According to HSE, TiZr₂HfN₄ in Fmmm, orthorhombic has a density of states within about 0.4 eV of the Fermi level of 0.297 states/eV per atom.
At the DFT-LDA level, Cu₃Te₆BrCl₂ in P1, triclinic shows a density of states within about 0.4 eV of the Fermi level of 0.285 states/eV per atom.